| Crystal | Space group | Functional | Formation energy [eV/atom] |
|---|---|---|---|
| rhombohedral NaScTi2O6 | R3, no. 146 | MACE-MPA-0 (machine-learned potential) | -3.13 |